With PBEsol, we obtain for the (100) surface of TiVGe (Pnma) (9.9 Å film) (remark: doubtful: the cells may be in different spin or electronic states, so their differences needn't come from the stated change) a density of states within about 0.2 eV of the Fermi energy of 0.849 states/eV per atom.
Calculations on the (001) surface of TiNi4P2 (P42/mnm) (7.0 Å film) with SOGGA yield a density of states within about 0.2 eV of the Fermi energy of 0.869 states/eV per atom.
With HSE06, we obtain for tetragonal intermetallic Zr3Ti2Zn(110) surface (P4/mmm) (6.4 Å film) (remark: doubtful) a density of states within about 0.2 eV of the Fermi energy of 1.016 states/eV per atom.
Calculations on MgRh2Si (Cmcm) with HSE06 yield a density of states within about 0.2 eV of the Fermi energy of 0.350 states/eV per atom.
Calculations on a (10-10) slab of trigonal Co2Ga2Ge (cobalt gallium germanide) (P-3m1) (10.2 Å film) with WC yield a density of states within about 0.2 eV of the Fermi energy of 0.767 states/eV per atom.
Calculations on the (001) surface of Au8In2Ge (Immm) (17.7 Å film) with r2SCAN yield a density of states within about 0.2 eV of the Fermi energy of 0.319 states/eV per atom.
Calculations on orthorhombic intermetallic TaRh2(001) surface (Pnma) (8.2 Å film) with HSE06 yield a density of states within about 0.2 eV of the Fermi energy of 0.447 states/eV per atom.
Calculations on a (111) slab of cubic Ni6In2N (nickel indium nitride) (Fm-3m) (8.7 Å film) with N12 yield a density of states within about 0.2 eV of the Fermi energy of 0.725 states/eV per atom.
Calculations on a (100) slab of tetragonal Cs3PtO4 (cesium platinum oxide) (I4/mmm) (16.8 Å film) with HSE06 (remark: doubtful: the cells may be in different spin or electronic states, so their differences needn't come from the stated change) yield a density of states within about 0.2 eV of the Fermi energy of 0.602 states/eV per atom.
With HSE06, we obtain for tetragonal intermetallic PtAg8(001) surface (I4/mmm) (8.0 Å film) (remark: doubtful) a density of states within about 0.2 eV of the Fermi energy of 0.258 states/eV per atom.
With HSE12s+SOC, we obtain for a freestanding sheet of hexagonal TiTe2 (titanium telluride) (P63mc) (1 layer) a density of states within about 0.2 eV of the Fermi energy of 0.306 states/eV per atom.
Calculations on tetragonal intermetallic Ir2Rh(001) surface (I41/amd) (11.4 Å film) with LDA yield a density of states within about 0.2 eV of the Fermi energy of 1.141 states/eV per atom.
Calculations on rhombohedral intermetallic Ba2MgAu(11-20) surface (R3m) (4.7 Å film) with PBEsol (remark: doubtful) yield a density of states within about 0.2 eV of the Fermi energy of 0.947 states/eV per atom.
With PBEsol, we obtain for cubic intermetallic Ti2RuRh(110) surface (Fm-3m) (4.3 Å film) a density of states within about 0.2 eV of the Fermi energy of 0.899 states/eV per atom.
Calculations on a slab model of the (110) surface of intermetallic VNi (about 9 Å thick ({100} on the underlying cubic axes), with Co for the outermost Ni) with HSE06 yield a density of states within about 0.2 eV of the Fermi energy of 0.833 states/eV per atom.
Calculations on the (110) surface of Zr3Pd2Al (P4/mmm) (8.5 Å film) with PBEsol yield a density of states within about 0.2 eV of the Fermi energy of 1.199 states/eV per atom.